We ran DFT (PBEsol) on tetragonal O₂Zr (uniaxial [100] strain of +2%) and found that its lowest optical phonon at the zone centre (negative if imaginary) is 53.01 cm⁻¹, its mean lattice thermal conductivity at 300 K is 4.431 W/(m K), its lattice thermal conductivity across the c axis at 300 K is 4.976 W/(m K), its lattice thermal conductivity along the c axis at 300 K is 3.344 W/(m K) and its mean lattice thermal conductivity at 300 K with a single isotope of each element is 4.443 W/(m K). Experiment gives unstrained O2Zr (P42/nmc) a thermal conductivity of 2.3 W/(m K) (TZP ceramic). Experiment gives unstrained O2Zr (tetragonal, P42/nmc) a thermal conductivity of 2.5 W/(m K) (ceramic, 293 K, Y2O3-stabilised (Y-TZP)).
When S₃Sc₂ in C2/m, #12 is calculated with r2SCAN+D3(BJ)-ATM+SOC, the volume is 20.9 Å³/atom.
We ran PET-OMAD-S+D3(BJ) (machine-learned potential) on As₂S₆Ti in R3, #146 and found that its elastic constant C44 is 13.27 GPa, its highest zone-centre vibration of the computed cell is 410.3 cm⁻¹ and its Poisson's ratio (Hill average) is 0.125.
When AlAu₄ZnZr₂ in P3̄m1, #164 is calculated with DFT (PBEsol), the lowest optical phonon at the zone centre (negative if imaginary) is 57.58 cm⁻¹.
When Ag₃NbSe₄ in P4̄3m, #215 is calculated with DFT (PBEsol), the elastic constant C44 is 8.50 GPa, the Poisson's ratio (Hill average) is 0.293, the longitudinal speed of sound in a polycrystal is 2.822 km/s, the transverse speed of sound in a polycrystal is 1.527 km/s and the elastic Debye temperature is 166.8 K.
When PdTi in P4/nmm, #129 is calculated with DFT (PBEsol), the mean Fermi velocity is 2.681 10⁵ m/s, the Drude plasma energy (mean over directions) is 4.354 eV, the Drude plasma energy (in the basal plane) is 4.753 eV, the Drude plasma energy (along c) is 3.420 eV, the resistivity times mean free path, ρλ (mean over directions) is 10.21 10⁻¹⁶ Ω m² and the resistivity times mean free path, ρλ (in the basal plane) is 8.633 10⁻¹⁶ Ω m².
When O₃Re in P6₃22, #182 is calculated with DFT (PBEsol), the density of states within about 0.4 eV of the Fermi level is 0.265 states/eV per atom and the energy relative to the Pm-3m structure is 86.81 meV/atom.
When Ni3Pd in Pm-3m (on the lattice of Ni3Fe) is calculated with DFT (PBEsol) (remark: without LO-TO splitting), the top optical phonon is 333 cm-1.
We ran WC on CrPd₃ in Pm3̄m, #221 (lattice fixed to that of CrRh₃) and found that its density of states within about 0.2 eV of the Fermi level is 1.195 states/eV per atom, its mean Fermi velocity is 2.614 10⁵ m/s, its spin polarisation near the Fermi level is 60.15 % and its largest spin moment on one atom is 2.471 μB.
We ran PET-OMAD-S (machine-learned potential) on CdHgSTe in Cm, #8 ([010]–[001] shear strain: +2.4%) and found that its energy relative to the unstrained cell is 0.762 meV/atom and its shear stress is 0.348 GPa.
When ordered Sn₀.₃₇₅Si₀.₆₂₅ in I4̄2m, #121 is calculated with r2SCAN+rVV10, the energy of formation is 0.14 eV/atom.
We ran MEAM (force field) on Ni₅V in C2/m, #12 (+1.5% strain along the [001] axis, no transverse cell relaxation) and found that its lowest optical phonon at the zone centre (negative if imaginary) is 156.9 cm⁻¹.
We ran DFT-LDA on ordered Ge₀.₆Si₀.₄ in R3̄m, #166 (remark: without LO-TO splitting) and found that its top optical phonon is 487 cm-1.
When ordered Ta₀.₅Nb₀.₅Mo₄ in Cmmm, #65 ((001) plane strained biaxially by -1%) is calculated with BEEF-vdW, the volume is 16.1 Å³/atom.
We ran evGW@r2SCAN on hexagonal CrSi₂ (at 15 GPa) and found that its calculated band gap is 0.58 eV. In experiments on CrSi2 (C40, P6222) at ambient pressure, the band gap is 0.35 eV (thermal gap, resistivity and Hall effect).
When Cl₆LiRb₂Y in Fm3̄m, #225 is calculated with DFT (PBEsol) (remark: without LO-TO splitting), the top optical phonon is 295 cm-1.